Q: What does MS-PBEl give for YZr2Cu (P4mm)?
A: The energy of formation is -0.07 eV/atom.

Q: What does HSE06 give for Ti2WAu (Ama2) (remark: doubtful: it includes the strain energy of another functional's geometry)?
A: The energy of formation is -0.15 eV/atom.

Q: What does r²SCAN give for BaCuAuF6 (C2)?
A: The energy of formation is -2.33 eV/atom.

Q: What does HSE06 give for In4AlAsSb4 (R3m)?
A: The energy of formation is -0.23 eV/atom.